Computed values

Task: estimate the r2SCAN+U result for trigonal KLiUBr6 (P-31c, trigonal).
Answer: U spin moment magnitude (with SOC) 1.85 μ_B and total spin magnetization with SOC 1.90 μB per formula unit

Q: What does r2SCAN+rVV10 give for KPuSiSe4 (P-1)?
A: The Pu spin moment magnitude (with SOC) is 4.67 μ_B and the total spin magnetization with SOC is 4.85 μB per formula unit.

Q: What does r²SCAN give for trigonal TlCrRuO6 (P312, trigonal)?
A: The Cr spin moment magnitude (with SOC) is 1.58 μ_B and the Ru spin moment magnitude (with SOC) is 1.40 μ_B.

Task: estimate the r2SCAN+U result for monoclinic NaPb2NpBr8 (P2/m, monoclinic).
Answer: Np spin moment magnitude (with SOC) 3.65 μ_B and total spin magnetization with SOC 3.88 μB per formula unit

Task: estimate the r²SCAN result for rhombohedral YAmN2 (R-3m, rhombohedral).
Answer: Am spin moment magnitude (with SOC) 5.30 μ_B, N spin moment magnitude (with SOC) 0.19 μ_B and total spin magnetization with SOC 5.82 μB per formula unit

Q: What does r²SCAN give for rhombohedral Na3Mn3USe8 (R-3m, rhombohedral)?
A: The Mn spin moment magnitude (with SOC) is 4.13 μ_B, the U spin moment magnitude (with SOC) is 1.30 μ_B and the total spin magnetization with SOC is 13.96 μB per formula unit.

Q: What does r2SCAN+U give for triclinic KLiNp2Br8 (P-1, triclinic)?
A: The Np spin moment magnitude (with SOC) is 3.64 μ_B and the total spin magnetization with SOC is 7.76 μB per formula unit.

Task: estimate the r²SCAN result for rhombohedral YbSbO3 (R-3, rhombohedral).
Answer: Yb spin moment magnitude (with SOC) 0.81 μ_B

Q: What does r²SCAN give for trigonal CsNaNpF6 (P-31c, trigonal)?
A: The Np spin moment magnitude (with SOC) is 2.44 μ_B and the total spin magnetization with SOC is 2.87 μB per formula unit.

Q: What does r2SCAN+U give for rhombohedral CaNiPt3O8 (R-3m, rhombohedral)?
A: The Ni spin moment magnitude (with SOC) is 1.72 μ_B.

Q: What does r2SCAN+rVV10 give for monoclinic Tl3NpGe2Se6 (C2/m, monoclinic)?
A: The Np spin moment magnitude (with SOC) is 2.82 μ_B.

Task: estimate the r²SCAN result for Sc5Ni2Au (I4/mcm).
Answer: Sc spin moment magnitude (with SOC) 0.08 μ_B and total spin magnetization with SOC 0.87 μB per formula unit